An ordered alloy formed by replacing 1 out of every 16 Ru atoms with Zn in Ru in P63/mmc, No. 194 (neutral Ru15Zn cell of symmetry P-6m2, in tension along [0001], other stresses relaxed) was studied in r2SCAN (remark: run without spin, though a magnetic state lies lower at the highest stress), where its ε_trans along [2-1-10] at ε_axial = +15% equals -2.9 % and its ε_trans along [2-1-10] at ε_axial = +17.5% equals -3.3 %. Within r2SCAN+rVV10, SnS2 in P-3m1 (1T polytype, in tension along [2-1-10], other stresses relaxed) (remark: past the first instability in r2SCAN+rVV10) is found to have an ε_trans (⊥ load, ⊥ [01-10]) at ε_axial = +17.5% of -6.6 %, an ε_trans (⊥ load, ⊥ [01-10]) at ε_axial = +20% of -7.5 %, an ε_trans (⊥ load, ⊥ [01-10]) at ε_axial = +22.5% of -8.5 %, an ε_trans (⊥ load, ⊥ [01-10]) at ε_axial = +25% of -9.6 %, an ε_trans (⊥ load, ⊥ [01-10]) at ε_axial = +27.5% of -10.6 % and an ε_trans (⊥ load, ⊥ [01-10]) at ε_axial = +30% of -11.6 %. Sb2Te3 in R-3m, No. 166 (tetradymite structure, in tension along [10-10], other stresses relaxed) was studied in r2SCAN+rVV10 (remark: past the first instability in r2SCAN+rVV10), where its ε_trans along [-12-10] at ε_axial = +7.5% equals -1.4 %, its ε_trans along [-12-10] at ε_axial = +10% equals -1.9 %, its ε_trans along [-12-10] at ε_axial = +11.2% equals -2.4 %, its ε_trans along [-12-10] at ε_axial = +12.5% equals -2.7 %, its ε_trans along [-12-10] at ε_axial = +15% equals -3.2 % and its ε_trans along [-12-10] at ε_axial = +17.5% equals -3.5 %. Within r2SCAN, NbAl3 in I4/mmm, No. 139 (D022 structure, in compression along [100], other stresses relaxed) (remark: past the first instability in r2SCAN) is found to have a strain perpendicular to both the compression axis and [010] at 12% axial shortening of 2.7 %, a strain perpendicular to both the compression axis and [010] at 13% axial shortening of 3.1 % and a strain perpendicular to both the compression axis and [010] at 14% axial shortening of 3.6 %. VAl3 in I4/mmm, No. 139 (D022 structure, in tension along [001], other stresses relaxed) was studied in r2SCAN (remark: run without spin, though a magnetic state lies lower at the highest stress), where its ε_trans along [100] at ε_axial = +1% equals -0.1 %, its ε_trans along [100] at ε_axial = +2.5% equals -0.3 %, its ε_trans along [100] at ε_axial = +5% equals -0.6 %, its ε_trans along [100] at ε_axial = +7.5% equals -0.8 %, its ε_trans along [100] at ε_axial = +10% equals -0.9 % and its ε_trans along [100] at ε_axial = +12.5% equals -1.0 %. BN in P63/mmc (layered hexagonal structure, in tension along [2-1-10], other stresses relaxed) was studied in r2SCAN+rVV10 (remark: past the first instability in r2SCAN+rVV10), where its ε_trans along [0001] at ε_axial = +40% equals -15.0 %. Within r2SCAN, W in Pm-3n (A15 structure, in tension along [110], other stresses relaxed) is found to have an ε_trans along [001] at ε_axial = +15% of -2.2 %.